According to GGA-PBE, an ultrathin sheet of tungsten molybdenum rhenium sulfide WMo2ReS8 (biaxial strain ε∥ = -1.2%) has an E_vac − EF of 4.25 eV.
At the GGA-PBEsol level, an ultrathin sheet of ordered TiS1.5Se0.5 shows an E_vac − EF of 5.60 eV.
According to GGA-PBEsol, an ultrathin sheet of niobium sulfide NbS2 (biaxial strain ε∥ = +6%) has an E_vac − EF of 6.24 eV.
At the GGA-PBEsol level, an ultrathin sheet of ordered Sn0.5Ge0.5Se2 (lattice fixed to that of SnGeS4) shows an E_vac − EF of 5.16 eV.
At the GGA-PBEsol level, an ultrathin sheet of tungsten telluride WTe2 (ΔL/L0 = +4% along the in-plane direction orthogonal to a shortest lattice vector, other dimensions clamped) shows an E_vac − EF of 4.51 eV.
At the revPBE level, an ultrathin sheet of molybdenum rhenium sulfide MoReS4 shows an E_vac − EF of 4.38 eV.
According to PW91, an ultrathin sheet of HfSeTe (remark: doubtful) has an E_vac − EF of 4.83 eV.
At the GGA-PBEsol level, an ultrathin sheet of GeSe2 (biaxial strain ε∥ = +0.8%) shows an E_vac − EF of 5.64 eV.